First-principles data

monoclinic hafnium dioxide, nearest-neighbor Sc$_{Hf}$–La$_{Hf}$ pair, charge -1, spin 1/2, about C1 symmetry, nucleus: Hf with 7 O at 2.05 to 2.22 Å, 3.05 Å from the atom with the most spin; r²SCAN on HSE06 geometries (remark: this charge is never the stable one); net unpaired spin inside the atomic Voronoi polyhedron -0.005 electrons